1. hexagonal tungsten disilicide (space group P6_222, No. 180), (10-10) surface, top layer W, then 2 Si and, on the other side, top layer 2 Si, then Si: r²SCAN average surface energy 2.40 J m-2, half the trace of the mean surface stress tensor (tensile positive) 3.5 N/m
2. Sc5RuAl4 (space group P4/mmm, No. 123), (1 0 0) surface, top layer Al (out of RuAl4), then 5 Sc and, on the other side, top layer RuAl3 (out of RuAl4), then 5 Sc: r²SCAN average surface energy 1.82 J m-2, half the trace of the mean surface stress tensor (tensile positive) 1.0 N/m
3. CuAlTeS (space group I2_12_12_1, No. 24), (1 1 0) surface, top layer CuAlS2, then CuAlTe2 and, on the other side, top layer CuAlTe2, then CuAlS2: r²SCAN average surface energy 0.39 J m-2, filled surface-state level above E_v 0.27 eV, half the trace of the mean surface stress tensor (tensile positive) 0.2 N/m
4. Ca3AsBr3 (space group Pm-3m, No. 221), (3 1 0) surface, top layer CaAs (out of CaAsBr), then half a layer of Ca2Br2, CaAs (out of CaAsBr) and Ca2Br2 and, on the other side, top layer Br (out of CaAsBr), then half a layer of Ca2Br2, Br (out of CaAsBr) and Ca2Br2: r²SCAN+rVV10 average surface energy 0.58 J m-2, filled surface-state level above E_v 0.53 eV, half the trace of the mean surface stress tensor (tensile positive) 0.5 N/m
5. Ca2MnPt3 (space group R-3m, No. 166), (01-12) surface, top layer half a layer of Ca, then 2 Pt and, on the other side, top layer half a layer of Ca, then MnPt: r²SCAN average surface energy 1.31 J m-2, half the trace of the mean surface stress tensor (tensile positive) 1.1 N/m
6. ordered Ga0.125Al0.875N (space group Cm, No. 8), (1 1 -1) surface, top layer 2 Al, then 2 N, 2 N and 2 Al and, on the other side, top layer GaAl, then 2 N: r²SCAN average surface energy 3.32 J m-2, half the trace of the mean surface stress tensor (tensile positive) -0.7 N/m
7. La2Rh2CuGe3 (space group Amm2), (100) surface, ending in LaRhGe2 over LaRhCuGe and, on the other side, ending in LaRhCuGe over LaRhGe2: r²SCAN average surface energy 1.38 J m-2, half the trace of the mean surface stress tensor (tensile positive) 1.3 N/m
8. BaP10 (space group Cmc2_1, No. 36), (0 1 1) surface, top layer 2 P, then 2 P and Ba and, on the other side, top layer 2 P, then P: r²SCAN average surface energy 0.42 J m-2, half the trace of the mean surface stress tensor (tensile positive) 0.2 N/m
9. ordered Sr0.5Ca0.5Se0.5S0.5 (space group R3m, No. 160), (10-17) surface, top layer half a layer of Se, then Ca and, on the other side, top layer half a layer of Se, then Sr: r²SCAN+rVV10 average surface energy 0.85 J m-2, filled surface-state level above E_v 0.49 eV, half the trace of the mean surface stress tensor (tensile positive) 0.3 N/m
10. TbMn4Al8 (space group I4/mmm, No. 139), (1 1 0) surface, top layer 2 Mn, then 2 Al and, on the other side, top layer 2 Al, then 2 Al and TbMn2: r²SCAN average surface energy 1.76 J m-2, half the trace of the mean surface stress tensor (tensile positive) 0.7 N/m
11. ordered HgSe0.5S0.5 (space group P3m1, No. 156), (10-10) surface, top layer HgSe, then HgS and, on the other side, top layer HgS, then HgSe: r²SCAN+rVV10 average surface energy 0.29 J m-2, half the trace of the mean surface stress tensor (tensile positive) 0.1 N/m
12. Y2Pd5Si2 (space group P4/mmm, No. 123), (1 0 1) surface, top layer half a layer of YPd, then Pd: r²SCAN average surface energy 1.77 J m-2, half the trace of the mean surface stress tensor (tensile positive) 0.8 N/m
13. CaAgO2 (space group Cmme), (010) surface, ending in AgO over CaO and, on the other side, ending in CaO over AgO: r²SCAN average surface energy 0.95 J m-2, half the trace of the mean surface stress tensor (tensile positive) 2.8 N/m
14. BaIrGe3 (space group I4mm, No. 107), (1 0 1) surface, top layer Ba, then Ge and Ir and, on the other side, top layer Ge, then Ge and Ir: r²SCAN average surface energy 0.99 J m-2, half the trace of the mean surface stress tensor (tensile positive) 1.5 N/m
15. Au4SnSb3 (space group Pm-3m, No. 221), (1 1 1) surface, top layer Sb (out of SnSb3), then 3 Au (out of 4 Au) and SnSb3 and, on the other side, top layer Au (out of 4 Au), then SnSb2 (out of SnSb3) and 4 Au: r²SCAN average surface energy 0.75 J m-2, half the trace of the mean surface stress tensor (tensile positive) -0.1 N/m
16. NdP5 (space group P2_1/m, No. 11), (1 1 0) surface, top layer half a layer of P, then P and P and, on the other side, top layer half a layer of P, then NdP: r²SCAN average surface energy 0.80 J m-2, half the trace of the mean surface stress tensor (tensile positive) -0.1 N/m